{"compound": "Mg14BiSb (magnesium bismuth antimonide)", "space_group": "P-6m2, hexagonal", "method": "r2SCAN", "volume-normalised absorption cross-section of a small spherical particle in water over 400–700 nm [μm²/μm³]": 7.2, "volume-normalised absorption cross-section of a small spherical particle in water over 700–1350 nm [μm²/μm³]": 2.1}
{"compound": "AuTl2SbBr6", "space_group": "P1, triclinic", "method": "r²SCAN+rVV10", "n(Tl 6s) per atom summed over filled states": 2.0, "Tl 6s-band center vs. VBM (occupied states) [eV]": -4.10, "n(Tl 6p) per atom summed over filled states": 0.8, "n(Au 5d) per atom summed over filled states": 9.6, "Au 5d-band center vs. VBM (occupied states) [eV]": -2.80, "n(Sb 5s) per atom summed over filled states": 2.0}
{"compound": "ZrSn2F8 (zirconium tin fluoride)", "space_group": "C2/m, monoclinic", "method": "r²SCAN+rVV10", "m*e (∥ layers) [mₑ]": 5.9, "m*_DOS (electrons) [mₑ]": 7.9, "effective density of states in the conduction band at 300 K [per cm³]": 5.5e+20, "energy separation to the next conduction band [eV]": 0.00, "effective mass of a hole (m*h) [mₑ]": 3.8, "effective mass of holes within the layers [mₑ]": 4.2}
{"compound": "LaScGe3", "space_group": "P63/mmc", "method": "r2SCAN", "theoretical band gap [eV]": 0.0}
{"compound": "Ta-Nb-Rh compound TaNb4Rh5", "space_group": "P4/mmm, tetragonal", "method": "r2SCAN", "tantalum 5d density of states at the Fermi energy per eV per tantalum atom": 0.92, "niobium 4d density of states at the Fermi energy per eV per niobium atom": 0.96, "rhodium 4d density of states at the Fermi energy per eV per rhodium atom": 0.42}
{"compound": "KAlF4", "space_group": "P21/m", "method": "r2SCAN", "n(K 3p) per atom summed over filled states": 6.0, "K 3p-band center vs. VBM (occupied states) [eV]": -9.00, "n(Al 3p) per atom summed over filled states": 0.5, "Al 3p-band center vs. VBM (occupied states) [eV]": -3.33, "n(F 2p) per atom summed over filled states": 5.7, "F 2p-band center vs. VBM (occupied states) [eV]": -1.62}
{"compound": "KU2O6 (potassium uranium oxide)", "space_group": "F-43m, cubic", "method": "r²SCAN+U", "ΔE_hull [meV per atom]": 45, "calculated density [g/cm³]": 6.71}
{"compound": "CaYNiO4 (calcium yttrium nickel oxide)", "space_group": "I4mm, tetragonal", "method": "r²SCAN+U", "mean net atomic charge of Ca from Bader analysis [e]": 1.59, "mean net atomic charge of Y from Bader analysis [e]": 2.21, "mean net atomic charge of Ni from Bader analysis [e]": 1.45, "mean net atomic charge of O from Bader analysis [e]": -1.31}
{"compound": "Nb3Ru4Ga", "space_group": "R-3m", "method": "r2SCAN", "nearest-neighbour Nb–Ru distance [Å]": 2.67, "nearest-neighbour Ru–Ga distance [Å]": 2.67}
{"compound": "Sr-Ag-Zn compound SrAgZn11", "space_group": "C2/m, monoclinic", "method": "r2SCAN", "intensity reflection coefficient at 450 nm [%]": 74, "intensity reflection coefficient at 550 nm [%]": 74, "intensity reflection coefficient at 633 nm [%]": 73, "intensity reflection coefficient at 650 nm [%]": 73}
{"compound": "Hf2Se3", "space_group": "C2/m", "method": "r2SCAN", "free-carrier plasma frequency [eV]": 3.97, "rms Fermi velocity ⟨v_F²⟩^(1/2) [×10⁵ m/s]": 5.65, "product of electrical resistivity ρ and carrier mean free path λ [×10⁻¹⁶ Ω m²]": 18.8, "lowest Drude plasma frequency [eV]": 3.04, "ħω_p (max) [eV]": 4.38, "electrical resistivity times electron mean free path (ρ·λ) for transport along the best axis [×10⁻¹⁶ Ω m²]": 16.3}
{"compound": "Cs3NaSi4 (cesium sodium silicide)", "space_group": "Cmcm, orthorhombic", "method": "r2SCAN", "ΔE_hull [meV per atom]": 10, "cohesive energy of the solid [eV per atom]": 2.87, "calculated density [g/cm³]": 3.16}